Computed values

1. tetragonal Ba₂AlAgO₄ (space group P4/mmm): mBJ CBM effective mass 0.64 m_e
2. tetragonal Mn₂Fe₃Pd₂Ni₃ (space group P4/mmm): PET-OMat-S (machine-learned potential) formation enthalpy 0.0 eV/atom
3. orthorhombic Ti₂Ta₃Hf₃ (space group Immm): SG4 N(E) within ~0.2 eV of EF 1.800 states/eV per atom
4. tetragonal Ba₄CuAgAu₂O₈ (space group I4/mmm), at a pressure of 5 GPa: PBEsol cell volume per atom 16 Å3/atom
5. rhombohedral Ta₃Sc₂S₆ (space group R32): r2SCAN N(E) within ~0.4 eV of EF 0.608 states/eV per atom
6. cubic LiVOsSn (space group F4̄3m): MS0 direction-averaged hole mass mh (harmonic mean) 0.517 m_e
7. CoZn2Ge (space group P63/mmc): MACE-MPA-0 (machine-learned potential) elastic modulus C44 56.53 GPa, ν (Hill average) 0.311, speed of sound (longitudinal, polycrystalline) 5.313 km/s, aggregate shear-wave velocity VS 2.781 km/s, Debye temperature from elastic constants 383.5 K
8. triclinic InGa₃Al₂As₂Sb₄ (space group P1), P1 site ordering, fraction of unlike pairs = 36%: PET-MAD-S 1.6 (machine-learned potential) formation enthalpy -0.3 eV/atom
9. rhombohedral LaY₄ (space group R3̄m): HSE06 theoretical energy gap 0.0 eV
10. cubic V₂WFe (space group Fm3̄m): OFR2 (remark: doubtful) average Fermi velocity 2.611 10⁵ m/s
11. orthorhombic InGa₆As₅P₂ (space group Imm2): PET-MAD-S 1.6 (machine-learned potential) formation enthalpy -0.4 eV/atom
12. trigonal Sc₃UCo₆Ge₂ (space group P3m1), +2% (0001) biaxial strain: PET-OMat-S (machine-learned potential) elastic strain energy 8.267 meV per atom, mean biaxial stress (tension positive) 4.529 GPa
13. trigonal Sr₃Sc₂TiO₉ (space group P3̄m1): vdW-DF2 (remark: doubtful: it includes the strain energy of another functional's geometry) formation enthalpy -3.3 eV/atom
14. Nb3WFe2 (space group P4/mmm), spins ferromagnetic: r2SCAN N(E) within ~0.4 eV of EF 0.787 states/eV per atom, spin polarization P close to the Fermi level 22.18 %, largest on-site spin moment 2.140 Bohr magnetons
15. Fe3Ni (space group R-3m): vdW-DF-cx cell volume per atom 11 Å3/atom
16. trigonal InGeTe₃ (space group P3̄1m), +0.5% (0001) biaxial strain: HSE06 theoretical lowest direct bandgap 1.163 eV
17. RaCrS2 (space group P4/nmm), spins alternating (100) planes: v2-sregTM largest on-site spin moment 3.457 Bohr magnetons
18. hexagonal Ti₆PdSe₂ (space group P6̄2m), cell parameters taken from Zr₆PdSe₂: N12 theoretical energy gap 0.0 eV
19. tetragonal Sc₅MnPd₄ (space group P4/mmm), ferromagnetic (110) sheets with alternating magnetization: r2SCAN total magnetic moment per atom 0.0 μB/atom
20. CdAl2O4 (space group P-42m), on the lattice of CdGa2O4: MACE-MPA-0 (machine-learned potential) K0 78 GPa
21. Mn2Rh3Sb (space group P-3m1), -1.5% biaxial strain in the (0001) plane: PET-OMat-S (machine-learned potential) cell volume per atom 15 Å3/atom
22. Cu4NiSn (space group C2): r2SCAN N(E) within ~0.2 eV of EF 0.376 states/eV per atom
23. rhombohedral W₅Al₂C₃ (space group R3̄m), at a pressure of 5 GPa: PBEsol cell volume per atom 12 Å3/atom
24. trigonal NbHfSTe₃ (space group P3m1): HISS theoretical energy gap 0.0 eV